{"compound": "tetragonal Cu₂Ni₉Cr", "space_group": "P4/mmm", "method": "DFT (r2SCAN)", "site-projected magnetic moment of Cr [μB]": 2.23, "site-projected magnetic moment of Cu [μB]": 0.04}
{"compound": "triclinic V₆O₇F₅", "space_group": "P1", "method": "r2SCAN+U", "mean atomic volume [Å³ per atom]": 11}
{"compound": "tetragonal Ni₉TaTi₂", "space_group": "P4/mmm", "method": "DFT (r2SCAN)", "Ti–Ni nearest-neighbor distance [angstrom]": 2.51, "first-neighbor distance r(Ni–Ni) [angstrom]": 2.53, "Ta–Ni nearest-neighbor distance [angstrom]": 2.54}
{"compound": "monoclinic C₁₂H₂₂Br₂", "space_group": "C2/c", "method": "r2SCAN+rVV10", "elastic constant C46 [GPa]": -1.3}
{"compound": "tetragonal IrRh₂Ni", "space_group": "I4/mmm", "method": "DFT (r2SCAN)", "bulk modulus [GPa]": 282}
{"compound": "cubic GdLiFr₂I₆", "space_group": "Fm-3m", "method": "r2SCAN+rVV10", "mean net atomic charge of Fr from Bader analysis [e]": 0.85, "mean net atomic charge of Li from Bader analysis [e]": 0.91, "mean net atomic charge of Gd from Bader analysis [e]": 1.87, "mean net atomic charge of I from Bader analysis [e]": -0.75}
{"compound": "hexagonal Pd₅Sb₂", "space_group": "P6₃cm", "method": "DFT (r2SCAN)", "ε″ (interband, 3 eV)": 9.3, "ε″ (interband, 5 eV)": 6.9}
{"compound": "rhombohedral Rh₂CoGeO₆", "space_group": "R3", "method": "r2SCAN+U", "magnetic moment per atom [μB/atom]": 0.3}
{"compound": "rhombohedral K₂GeI₆O₁₈", "space_group": "R-3", "method": "r2SCAN shifted to the HSE06 gap", "static refractive index n(0)": 2.00, "ion-clamped dielectric constant": 4.02, "refractive index at 589 nm": 2.06, "long-wavelength refractive-index anisotropy": 0.066, "589 nm birefringence": 0.070, "Abbe value": 25}
{"compound": "orthorhombic RhMn₃P₂", "space_group": "Pmc2₁", "method": "DFT (r2SCAN)", "magnetic moment per atom [μB/atom]": 0.7}
{"compound": "monoclinic BaNaPS₄", "space_group": "P2₁/m", "method": "hybrid DFT (HSE06)", "calculated electronic band gap [eV]": 3.4}
{"compound": "TaNbCTe2", "space_group": "P3m1", "method": "r2SCAN+rVV10", "bare intraband plasma frequency ħω_p [eV]": 2.39, "smallest principal Drude plasma energy ħω_p [eV]": 0.98, "lowest volume plasmon energy Ep [eV]": 19.99, "absorptance averaged over the solar spectrum in the opaque limit [%]": 51, "visible transmittance T_vis at a film thickness of 10 nm [%]": 32, "width of the photon-energy range with hyperbolic dispersion [eV]": 0.00}